Simulation summary

We ran HSE on a W atom occupying a Hf lattice site in o-HfO2 (Pca21, orthorhombic) (charge +1, spin 1/2, about C1 symmetry, nucleus: O with 1 W at 2.01 Å and 3 Hf at 2.15 to 2.36 Å, 2.01 Å from the atom with the most spin) (remark: the electron may be partly the host's own) and found that its isotropic ¹⁷O hyperfine coupling a is 2.06 MHz, its axial ¹⁷O hyperfine coupling b (A∥ = a + 2b) is -4.22 MHz, its quadrupole coupling eQVzz/h of ¹⁷O is -2.85 MHz, its field-gradient asymmetry η is 0.78, its net spin on the atom (in its Voronoi cell) is 0.025 electrons and its net p spin on the atom (in its PAW sphere) is 0.002 electrons.
When the gas-phase silylation SiH2I2 + SiH2Cl2 → SiHCl2SiHI2 + H2 is calculated with ωB97M-V//ωB97X-D3(BJ), the Eckart tunneling factor at the highest transition state (100 °C) is 3.5, the Eckart tunneling factor at the highest transition state (200 °C) is 2, the Eckart tunneling factor at the highest transition state (300 °C) is 1.6 and the Eckart tunneling factor at the highest transition state (400 °C) is 1.4.
We ran RPBE//r2SCAN+rVV10 on the reaction O-H* + LaCp3 → O-La(C5H5)2* + CpH (first ligand exchange) on hydroxylated hexagonal La2O3(0001), with 10.0 OH per nm² (1.20 nm² cell) (remark: r2SCAN+rVV10 missed its lab check on barriers; a barrierless path may exist; a higher saddle may lie on the way) and found that its activation barrier (from the adsorbed state) is 0.82 eV, its transition-state energy (relative to the separated reactants) is 0.89 eV, its reverse barrier (from the adsorbed products) is 0.40 eV and its overall barrier (largest rise from any state to a later one, desorption included) is 0.89 eV.
When a Pt atom occupying a Pb lattice site in Pb2ZrTiO6 (R3m, rhombohedral) (at the 3a Wyckoff position with 9 O nearest neighbours, average distance 2.77 Å) is calculated with DD-RSH-CAM, the distance from the Pt atom to its nearest neighbour, O (charge +4) is 1.90 Å, the displacement of the Pt atom from the lattice site (charge +4) is 1.62 Å, the distance from the Pt atom to its nearest neighbour, O (charge +2) is 1.99 Å, the displacement of the Pt atom from the lattice site (charge +2) is 1.96 Å, the distance from the Pt atom to its nearest neighbour, O (charge 0) is 2.02 Å and the displacement of the Pt atom from the lattice site (charge 0) is 1.52 Å.
We ran r2SCAN+rVV10 on α-PbO2-type TiO2 with 2 Ga for Ti and 1 Mo for Ti in 16 formula units (lowest arrangement found, stress-free, space group P1) (remark: not checked against measurements; the α-PbO2-type cell's phonons weren't tested) and found that its shortest lattice constant is 4.534 Å, its middle lattice constant is 4.891 Å, its longest lattice constant is 5.510 Å, its volume per formula unit is 30.54 Å³ and its largest displacement from an ideal site is 0.13 Å.
When the reaction O-Mn(EtCp)* + H2O → O-Mn(OH)* + EtCpH (co-reactant's ligand exchange; following O-H* + Mn(EtCp)2 → O-Mn(EtCp)* + EtCpH; the grafted Mn is bonded to one O and one OH of the surface) on alpha-cristobalite SiO2 (101) surface, single silanol coverage 4.9 /nm² (1.63 nm² slab cell) is calculated with r2SCAN+rVV10, the Bader charge of the reacting Mn atom at the transition state is 1.47 e, the Bader charge of the reacting O atom at the transition state is -1.22 e and the Bader charge of the reacting H atom at the transition state is 0.42 e.
When the reaction Pt(CH3)2(CO)2* → Pt(CH2)(CH3)(CO)2* + H* on Si-terminated PtSi(011) (axes b < a < c) precovered with 3.8 N(CH3)2 per nm² (simulation cell of 1.58 nm² in the surface plane) is calculated with optB88-vdW//rev-vdW-DF2 (remark: the same calculation in rev-vdW-DF2 missed its lab check on clean surfaces' barriers), the activation barrier from the adsorbed reactant is 1.38 eV, the energy of the transition state relative to the gas-phase reactant is 0.50 eV and the energy of the transition state less that on the clean surface, both relative to the gas is 1.18 eV.
We ran RPBE on rescaled r2SCAN geometries on a free-standing 0.57 nm thick (001) film of TaP (I41md) (4 atomic layers, unlike faces with the top one Ta-terminated, with 9 Cl atoms/nm² adsorbed in an ordered layer on the top face, 300 K, current along the more conductive in-plane <100> axis) (remark: not checked against measurements; for the clean film: functionals differ widely on its moments) and found that its ratio to the clean film's ballistic conductance (along the same crystal direction) is 1.11.